## rhombohedral CrVTe3 in R-3, no. 148
LAK results
remark: doubtful: it includes the strain energy of another functional's geometry
formation energy: -0.37 eV per atom

## orthorhombic Al3Zn2 in Immm, no. 71
optB88-vdW results
remark: doubtful: it includes the strain energy of another functional's geometry
formation energy: 0.05 eV per atom

## monoclinic ordered Hf0.5Zr0.5O2 in P21/m, no. 11
r2SCAN+rVV10 results
remark: doubtful: it includes the strain energy of another functional's geometry
formation energy: -3.89 eV per atom

## tetragonal WGe2 in I4/mmm, no. 139
LDA results
remark: doubtful: it includes the strain energy of another functional's geometry
formation energy: -0.03 eV per atom